Simulation summary

* gaseous TeH(OtBu), name: (tert-butoxo)hydridotellurium: binary-encounter-Bethe (BEB) theory on G0W0 levels//ωB97X-D3(BJ) (remark: not checked against measurements) electron energy at the ionization cross section maximum 70 eV
* gaseous Al(SiMe3)Cl, name: chloro(trimethylsilyl)aluminium: binary-encounter-Bethe (BEB) theory on G0W0 levels//ωB97X-D3(BJ) (remark: not checked against measurements) electron energy at the ionization cross section maximum 62 eV
* gaseous SiH3(nPr), name: propylsilane: binary-encounter-Bethe (BEB) theory on G0W0 levels//ωB97X-D3(BJ) (remark: not checked against measurements) electron energy at the ionization cross section maximum 68 eV
* gaseous Zn(OH)(dmap), name: (1-dimethylamino-2-propoxo)(hydroxo)zinc: binary-encounter-Bethe (BEB) theory on G0W0 levels//ωB97X-D3(BJ) (remark: not checked against measurements) electron energy at the ionization cross section maximum 86 eV
* gaseous SnMe(OH)2, name: dihydroxo(methyl)tin: binary-encounter-Bethe (BEB) theory on G0W0 levels//ωB97X-D3(BJ) (remark: not checked against measurements) electron energy at the ionization cross section maximum 76 eV
* gaseous P(tBu)Cl2, name: (tert-butyl)dichlorophosphine: binary-encounter-Bethe (BEB) theory on G0W0 levels//ωB97X-D3(BJ) (remark: not checked against measurements) electron energy at the ionization cross section maximum 70 eV
* gaseous BMeF, name: fluoro(methyl)boron: binary-encounter-Bethe (BEB) theory on G0W0 levels//ωB97X-D3(BJ) (remark: not checked against measurements) electron energy at the ionization cross section maximum 82 eV
* gaseous GeCl3(NHtBu), name: (tert-butylamino)trichlorogermane: binary-encounter-Bethe (BEB) theory on G0W0 levels//ωB97X-D3(BJ) (remark: not checked against measurements) electron energy at the ionization cross section maximum 71 eV
* gaseous SiH2(AsH3), name: (arsine)dihydridosilicon: binary-encounter-Bethe (BEB) theory on G0W0 levels//ωB97X-D3(BJ) (remark: not checked against measurements) electron energy at the ionization cross section maximum 53 eV
* gaseous SiMe3F, name: fluorotrimethylsilane: binary-encounter-Bethe (BEB) theory on G0W0 levels//ωB97X-D3(BJ) (remark: not checked against measurements) electron energy at the ionization cross section maximum 78 eV
* gaseous AlHEt, name: ethylhydridoaluminium: binary-encounter-Bethe (BEB) theory on G0W0 levels//ωB97X-D3(BJ) (remark: not checked against measurements) electron energy at the ionization cross section maximum 61 eV
* gaseous AlCl2(hmds), name: (bis(trimethylsilyl)amido)dichloroaluminium: binary-encounter-Bethe (BEB) theory on Hartree-Fock orbitals with an ωB97M-V threshold (remark: not checked against measurements) electron energy at the ionization cross section maximum 72 eV
* gaseous GaH3(NH3), name: amminetrihydridogallium: binary-encounter-Bethe (BEB) theory on G0W0 levels//ωB97X-D3(BJ) (remark: not checked against measurements) electron energy at the ionization cross section maximum 72 eV
* gaseous Al(NEt2), name: (diethylamido)aluminium: binary-encounter-Bethe (BEB) theory on G0W0 levels//ωB97X-D3(BJ) (remark: not checked against measurements) electron energy at the ionization cross section maximum 66 eV
* gaseous SiMe3(hfac), name: (hexafluoroacetylacetonato)trimethylsilane: binary-encounter-Bethe (BEB) theory on Hartree-Fock orbitals with an ωB97M-V threshold (remark: not checked against measurements) electron energy at the ionization cross section maximum 96 eV
* gaseous Si(iPr)4, name: tetraisopropylsilane: binary-encounter-Bethe (BEB) theory on G0W0 levels//ωB97X-D3(BJ) (remark: not checked against measurements) electron energy at the ionization cross section maximum 70 eV
* gaseous GaCl2(OSiH3), name: dichloro(siloxo)gallium: binary-encounter-Bethe (BEB) theory on G0W0 levels//ωB97X-D3(BJ) (remark: not checked against measurements) electron energy at the ionization cross section maximum 74 eV
* gaseous Si(SH)4, name: tetrakis(sulfanyl)silane: binary-encounter-Bethe (BEB) theory on G0W0 levels//ωB97X-D3(BJ) (remark: not checked against measurements) electron energy at the ionization cross section maximum 60 eV
* gaseous Sn(O)Me2, name: dimethyloxotin: binary-encounter-Bethe (BEB) theory on G0W0 levels//ωB97X-D3(BJ) (remark: not checked against measurements) electron energy at the ionization cross section maximum 70 eV